With r²SCAN, we obtain for an O atom (neighbours Ga at 1.93 Å (which has 5 O), Ga at 1.97 Å (4 O), Ga at 1.99 Å (5 O); 2.79 Å from the defect) at an O vacancy (charge +1; the missing O was bonded to 3 Ga; nearest metals Ga at 1.7 Å, Ga at 1.9 Å, Ga at 2.5 Å, Ga at 3.0 Å and Ga at 3.5 Å) in Ga₂O₃ with an amorphous structure (remark: a learned potential made the glass; this form is never the stable one in HSE06) an atomic s spin population ρs in the PAW sphere of 0.005 electrons and a p-electron spin moment of the atom within its PAW sphere of 0.053 electrons.

Calculations on an In atom (bonded to 4 O; 3.83 Å from the defect) at interstitial H (charge -1; as H on metal; nearest metals In at 1.8 Å, In at 2.0 Å, In at 2.5 Å, In at 3.3 Å and In at 3.7 Å) in amorphous In2O3 with r²SCAN (remark: not checked against measurements; a learned potential made the glass; usually not the lowest form at this charge; without the cell's charged background, about 0.2 eV higher per unit of positive charge; with the core hole its sign may differ) yield an In 1s binding energy shift in the initial-state approximation, relative to the In mean in the pristine film of 0.06 eV and an initial-state ΔBE(In 1s) vs. the same atom without the defect of -0.06 eV.

Calculations on an O atom (bonded to 2 In, 1 Ga and 1 Zn; 3.28 Å from the defect) at interstitial H (charge -1; as H on metal; nearest metals Zn at 1.7 Å, In at 1.9 Å, In at 3.0 Å, In at 3.3 Å and Ga at 3.4 Å) in amorphous In-Ga-Zn oxide (In:Ga:Zn = 3:1:1) with r²SCAN (remark: not checked against measurements; a learned potential made the glass; usually not the lowest form at this charge; without the cell's charged background, about 0.2 eV higher per unit of positive charge; with the core hole its sign may differ) yield an O 1s binding energy shift in the initial-state approximation, relative to the O mean in the pristine film of 0.47 eV and an initial-state ΔBE(O 1s) vs. the same atom without the defect of 0.00 eV.

With harmonic transition-state theory on optB88-vdW//rev-vdW-DF2, we obtain for the reaction Mo(C2H5)Cl4* + H* → MoCl4* + C2H6* on Mo(110) (remark: the same calculation in rev-vdW-DF2 missed its lab check on barriers; only an estimate, as no saddle converged; a reactant or product has no intact minimum; further bonds break past the saddle) a log10(k_rev/s⁻¹) at 300 °C, per site at unit coverages of -5.0.